DFT results

compound  space group  functional  result
Cu5Pt6Ge  Cmmm, orthorhombic  r2SCAN meta-GGA  average Bader volume of Pt 17.0 Å^3; average Bader volume of Cu 10.1 Å^3; average Bader volume of Ge 11.1 Å^3
ZnAu6AgSr2  C2/m, monoclinic  r2SCAN meta-GGA  average Bader volume of Sr 20.3 Å^3; average Bader volume of Ag 21.2 Å^3; average Bader volume of Au 26.6 Å^3; average Bader volume of Zn 14.2 Å^3
AgMgAs  Pnma, orthorhombic  r2SCAN meta-GGA  average Bader volume of Mg 6.7 Å^3; average Bader volume of Ag 20.1 Å^3; average Bader volume of As 30.2 Å^3
IrBaAs  P2_13, cubic  r2SCAN+rVV10  average Bader volume of Ba 26.0 Å^3; average Bader volume of Ir 26.2 Å^3; average Bader volume of As 21.8 Å^3
C6H4N2O5  P212121  r2SCAN+rVV10  average Bader volume of C 9.5 Å^3; average Bader volume of H 4.5 Å^3; average Bader volume of O 15.9 Å^3; average Bader volume of N 6.9 Å^3
Cu3Ba7H17  P31c, trigonal  r2SCAN meta-GGA  average Bader volume of Ba 28.3 Å^3; average Bader volume of Cu 16.0 Å^3; average Bader volume of H 11.8 Å^3
GdSrNa2F8  I-4m2, tetragonal  r2SCAN meta-GGA  average Bader volume of Na 8.3 Å^3; average Bader volume of Sr 15.9 Å^3; average Bader volume of Gd 13.5 Å^3; average Bader volume of F 15.4 Å^3
In2Sc6ON  Fm-3m, cubic  r2SCAN meta-GGA  average Bader volume of Sc 12.2 Å^3; average Bader volume of In 37.8 Å^3; average Bader volume of O 12.7 Å^3; average Bader volume of N 14.5 Å^3